Q: What does PBEsol ΔSCF on r2SCAN geometries give for the Mg$_{Ga}$–V$_{N}$ pair in GaN (charge +2, atom: N with 3 Ga at 1.90 to 1.94 Å and 1 Mg at 1.97 Å, 2.0 Å from the defect) (remark: such values missed their lab check)?
A: The core-level N 1s binding-energy shift (relative to the perfect crystal) is 0.13 eV.

Q: What does HSE06 ΔSCF on r2SCAN geometries give for Ge on Si's site next to N on O's site in α-quartz SiO2 (P3221) (charge -1, atom: N with 1 Si at 1.63 Å and 1 Ge at 1.72 Å, part of the defect) (remark: such values missed their lab check)?
A: The core-level N 1s binding-energy shift (relative to N on O's site at charge -1) is 0.55 eV.

Task: estimate the HSE06 ΔSCF on r2SCAN+rVV10 geometries result for an N atom (in C9H24HfN3O3; bonded to 2 C and Hf) of the adsorbed product of the step O-Hf(NEtMe)3* + O3 → O-Hf(NEtMe)2(NMeCHMe-OOOH)* (earlier: Hf(NEtMe)4 binds at O-H and loses NEtMe as HNEtMe) on hydroxylated m-HfO$_2$($\bar{1}$11) slab with 2.3 singly coordinated and 2.3 bridge-bonded OH groups per nm² of surface (adsorbed at an areal density of 0.76/nm²) (remark: not checked against measurements; the product may have lower forms).
Answer: core-level N 1s binding-energy shift (relative to N bonded to 2 C and Hf in gaseous Hf(NEtMe)4) -0.09 eV

Q: What does PBEsol ΔSCF on r2SCAN+rVV10 geometries give for an N atom (bonded to 2 C and Si) of intact adsorbed SiH3(NiPr2) on bare Cu(111) (coverage 1.14 per nm²) (remark: not checked against measurements; at best metastable, as a reacted form is lower)?
A: The core-level N 1s binding-energy shift (relative to N bonded to 2 C and Si in gaseous SiH3(NiPr2), after adding the adsorbate-free surface's work function) is -0.70 eV.

Q: What does r2SCAN ΔSCF give for Sn$_{Si}$ in β-Si$_3$N$_4$ (charge -2, atom: N with 2 Si at 1.68 Å and 1 Sn at 2.12 Å, 2.0 Å from the defect) (remark: such values missed their lab check)?
A: The core-level N 1s binding-energy shift (relative to the same site in the perfect crystal) is -2.32 eV, the core-level N 1s binding-energy shift (relative to the mean over N's sites in the perfect crystal) is -2.22 eV, the initial-state part of the N 1s shift (relative to the same site in the perfect crystal) is -1.98 eV and the final-state (screening) part of the N 1s shift (relative to the same site in the perfect crystal) is -0.34 eV.

Q: What does PBEsol ΔSCF on HSE06 geometries give for an N atom (bonded to 3 Si at 1.72 to 1.80 Å; 3.0 Å from the defect's centre; 4.2 Å into the amorphous Si3N4 from the interface at the Ga face (0001) of GaN) at an N vacancy (charge -1; 5.1 Å into the amorphous Si3N4 from the interface at the Ga face (0001) of GaN) in a stack of Si3N4 on the polar faces of GaN (remark: atoms' shifts narrowly missed their lab check; one small model of the interface; includes a wider rearrangement of the stack; includes this model's interface dipole)?
A: The core-level N 1s binding-energy shift (relative to the mean line inside the GaN without the defect) is -0.87 eV, the initial-state part of the N 1s shift (relative to the mean line inside the GaN without the defect) is -1.39 eV and the final-state (screening) part of the N 1s shift (relative to the mean line inside the GaN without the defect) is 0.52 eV.

Task: estimate the HSE06 ΔSCF result for an N atom (bonded to 3 Si at 1.72 to 1.80 Å; 3.5 Å from the defect's centre; 0.4 Å into the amorphous SiO2 from the interface) at a Si dangling bond (backed by three Si) (charge 0; spin moment 1 μB; 1.4 Å into the Si from the interface) in a stack of nitrided Si(001)/SiO$_2$ stack (remark: atoms' shifts narrowly missed their lab check; one small model of the interface; the mean of any spin-split line).
Answer: core-level N 1s binding-energy shift (relative to the same atom without the defect) -0.02 eV

Task: estimate the HSE06 ΔSCF on r2SCAN geometries result for the N$_{O}$–Ga$_{i}$ pair in beta-Ga$_2$O$_3$ (charge +2, on the Ga site with 4 O at 1.84 to 1.87 Å and the O site with 3 Ga at 1.84 to 1.94 Å, atom: N with 4 Ga at 1.81 to 1.98 Å, part of the defect) (remark: such values missed their lab check).
Answer: core-level N 1s binding-energy shift (relative to N on O's site at charge -1) 2.12 eV

Task: estimate the r2SCAN ΔSCF result for the C$_{S}$–N$_{S}$ pair in molybdenite (MoS$_2$) (P6$_3$/mmc) (2H polytype, at the measured lattice, charge -1, atom: N with 1 C at 1.58 Å and 3 Mo at 2.04 Å, part of the defect) (remark: such values missed their lab check).
Answer: core-level N 1s binding-energy shift (relative to N on S's site at charge -1) 1.25 eV, initial-state part of the N 1s shift (relative to N on S's site at charge -1) 0.92 eV and final-state (screening) part of the N 1s shift (relative to N on S's site at charge -1) 0.33 eV

Q: What does HSE06 ΔSCF on r2SCAN+rVV10 geometries give for an N atom (in C6H19N3Sn; bonded to H, 2 C and Sn; donating an H bond to O) of reacted Sn(NMe2)4 (split into C6H19N3Sn (with H from the slab, on Si) and C2H6N (on Si)) on dimerized Si(100) (2×1) fully covered by OH/H pairs, one per dimer, with the OH groups in line along one side of the row (adsorbed at an areal density of 0.85/nm²) (remark: not checked against measurements; other products may be lower)?
A: The core-level N 1s binding-energy shift (relative to N bonded to 2 C and Sn in gaseous Sn(NMe2)4) is 0.96 eV.

Task: estimate the r2SCAN ΔSCF on r2SCAN+rVV10 geometries result for an N atom (in C8H23N4Ti; bonded to 2 C and Ti) of reacted Ti(NMe2)4 (split into C8H23N4Ti (on W) and H (on W)) on bare W(110) (coverage 0.88 per nm²) (remark: not checked against measurements; other products may be lower; the hole is probably overscreened in this small cell; a charge-transfer final state, so the main line may lie higher).
Answer: core-level N 1s binding-energy shift (relative to N bonded to 2 C and Ti in gaseous Ti(NMe2)4, after adding the adsorbate-free surface's work function) 0.32 eV and final-state (screening) part of the N 1s shift (relative to N bonded to 2 C and Ti in gaseous Ti(NMe2)4, after adding the adsorbate-free surface's work function) -1.79 eV

Q: What does RPBE ΔSCF on r2SCAN+rVV10 geometries give for an N atom (in C3H3N2; bonded to H and 2 C) of reacted imidazole (split into C3H3N2 (on Mo) and H (on Mo)) on Mo(110) with one threefold-site O atom per two top-layer Mo atoms (2×1 periodicity) (adsorbed at an areal density of 0.89/nm²) (remark: not checked against measurements; other products may be lower)?
A: The core-level N 1s binding-energy shift (relative to N bonded to H and 2 C in gaseous imidazole, after adding the adsorbate-free surface's work function) is -1.59 eV.

Q: What does RPBE ΔSCF on r2SCAN+rVV10 geometries give for an N atom (bonded to 2 N, and to Si of the surface) of intact adsorbed benzotriazole on bare NiSi(010), in the setting Pnma, whose b is the shortest axis (coverage 0.89 per nm²) (remark: not checked against measurements; the thin slab distorts; the surface is metastable, as it has a lower form)?
A: The core-level N 1s binding-energy shift (relative to N bonded to 2 N in gaseous benzotriazole, after adding the adsorbate-free surface's work function) is -2.01 eV.

Q: What does r2SCAN ΔSCF give for B$_{i}$ in c-BN (charge -1, atom: N with 3 B at 1.32 to 1.37 Å, 1.3 Å from the defect) (remark: such values missed their lab check)?
A: The core-level N 1s binding-energy shift (relative to the perfect crystal) is -4.46 eV, the initial-state part of the N 1s shift (relative to the perfect crystal) is -4.81 eV and the final-state (screening) part of the N 1s shift (relative to the perfect crystal) is 0.35 eV.

Task: estimate the r2SCAN ΔSCF on r2SCAN+rVV10 geometries result for an N atom (in C6H18HfN3; bonded to 2 C and Hf, and to Ga of the surface) of the adsorbed product of the step O-H* + Hf(NMe2)4 → O-Hf(NMe2)3* + HNMe2 on OH-terminated amorphous InGaZnO$_4$ (6.9 OH nm⁻²) (adsorbed at an areal density of 0.86/nm²) (remark: not checked against measurements; one small patch, and a learned potential made the glass; the surface is metastable, as it has a lower form; the product may have lower forms).
Answer: core-level N 1s binding-energy shift (relative to N bonded to 2 C and Hf in gaseous Hf(NMe2)4) 0.42 eV, initial-state part of the N 1s shift (relative to N bonded to 2 C and Hf in gaseous Hf(NMe2)4) 1.32 eV and final-state (screening) part of the N 1s shift (relative to N bonded to 2 C and Hf in gaseous Hf(NMe2)4) -0.90 eV

Q: What does r2SCAN ΔSCF give for N on O's site next to a vacancy of O in HfZrO4 (Pc) (polar orthorhombic phase, Hf and Zr in alternate (001) planes, charge +1, on the O site with 2 Hf at 2.04 to 2.13 Å and 1 Zr at 2.17 Å and the O site with 2 Hf at 2.13 to 2.25 Å and 2 Zr at 2.13 to 2.26 Å, atom: N with 2 Hf at 2.06 to 2.26 Å, 2 Zr at 2.13 to 2.23 Å and 3 O at 2.59 to 2.67 Å, part of the defect) (remark: such values missed their lab check)?
A: The core-level N 1s binding-energy shift (relative to N on O's site at charge -1) is 0.69 eV, the initial-state part of the N 1s shift (relative to N on O's site at charge -1) is 0.76 eV and the final-state (screening) part of the N 1s shift (relative to N on O's site at charge -1) is -0.07 eV.

Q: What does r2SCAN ΔSCF on r2SCAN+rVV10 geometries give for an N atom (bonded to N and C) of intact adsorbed benzotriazole on p(2×2)-O/Ir(111) (0.25 ML, fcc hollow) (adsorbed at an areal density of 0.98/nm²) (remark: not checked against measurements)?
A: The core-level N 1s binding-energy shift (relative to N bonded to N and C in gaseous benzotriazole, after adding the adsorbate-free surface's work function) is -0.73 eV, the initial-state part of the N 1s shift (relative to N bonded to N and C in gaseous benzotriazole, after adding the adsorbate-free surface's work function) is 1.86 eV and the final-state (screening) part of the N 1s shift (relative to N bonded to N and C in gaseous benzotriazole, after adding the adsorbate-free surface's work function) is -2.59 eV.

Q: What does RPBE ΔSCF on r2SCAN+rVV10 geometries give for an N atom (in C6H16N, which has no bond to the surface; bonded to H and 3 C; donating an H bond to O) of reacted NEt3 (turned into C6H16N (with H from the slab, with no bond to the surface)) on fully oxygen-covered TiN(111), with the O adatoms extending the N sublattice and a third of them carrying H (adsorbed at an areal density of 1.08/nm²) (remark: not checked against measurements; an idealized termination; other products may be lower; the hole is probably overscreened in this small cell; a charge-transfer final state, so the main line may lie higher)?
A: The core-level N 1s binding-energy shift (relative to N bonded to 3 C in gaseous NEt3, after adding the adsorbate-free surface's work function) is 1.85 eV.

Task: estimate the HSE06 ΔSCF on r2SCAN+rVV10 geometries result for an N atom (bonded to 2 C and Hf) of intact adsorbed HfCp(NMe2)3 on clean m-ZrO$_2$($\bar{1}$11) (adsorbed at an areal density of 0.75/nm²) (remark: not checked against measurements).
Answer: core-level N 1s binding-energy shift (relative to N bonded to 2 C and Hf in gaseous HfCp(NMe2)3) -0.49 eV

Task: estimate the PBEsol ΔSCF on r2SCAN geometries result for Al$_{N}$ in AlN (charge +2, atom: N with 5 Al at 1.92 to 2.08 Å, 2.1 Å from the defect) (remark: such values missed their lab check).
Answer: core-level N 1s binding-energy shift (relative to the perfect crystal) 1.78 eV

Q: What does PBEsol ΔSCF on r2SCAN+rVV10 geometries give for an N atom (bonded to 2 C and Sn, and to Rh of the surface; one of 2 alike) of intact adsorbed Sn(NMe2)4 on bare Rh(111) surface (adsorbed at an areal density of 1.01/nm²) (remark: not checked against measurements; partly dissociated, with a bond stretched by over 18%; at best metastable, as a reacted form is lower)?
A: The core-level N 1s binding-energy shift (relative to N bonded to 2 C and Sn in gaseous Sn(NMe2)4, after adding the adsorbate-free surface's work function) is -0.47 eV.

Task: estimate the HSE06 ΔSCF on r2SCAN geometries result for N$_{Si}$ in zinc-blende Si$_{0.5}$Ge$_{0.5}$ (F$\bar{4}$3m) (an ordered alloy, charge +1, atom: N with 4 Ge at 2.12 to 2.13 Å, part of the defect) (remark: such values missed their lab check; the reference defect: metastable, as the same atoms form a lower defect; one k-point can split like atoms by about 0.3 eV; less sure, as charge may have moved towards the hole).
Answer: core-level N 1s binding-energy shift (relative to N on Si's site at charge -1) 1.98 eV

Task: estimate the PBEsol ΔSCF on r2SCAN+rVV10 geometries result for an N atom (in C6H18N3Sn; bonded to 2 C and Sn; N-C 1.41 to 1.45 Å, N-Sn 2.12 Å) of reacted Sn(NMe2)4 (split into C6H18N3Sn (on Ru) and C2H6N (on Ru)) on Ru(0001)-p(2×2)-O (θ = 1/4, hcp sites) (adsorbed at an areal density of 0.99/nm²) (remark: not checked against measurements; other products may be lower).
Answer: core-level N 1s binding-energy shift (relative to N bonded to 2 C and Sn in gaseous Sn(NMe2)4, after adding the adsorbate-free surface's work function) -0.47 eV

Q: What does r2SCAN ΔSCF on HSE06 geometries give for an N atom (bonded to 1 H at 1.01 Å and 2 Si at 1.67 to 1.68 Å; 6.7 Å into the amorphous Si3N4 from the interface) in a stack of SiO2 on Si3N4 (remark: atoms' shifts narrowly missed their lab check; one small model of the interface)?
A: The core-level N 1s binding-energy shift (relative to the mean line inside the amorphous Si3N4) is 0.03 eV.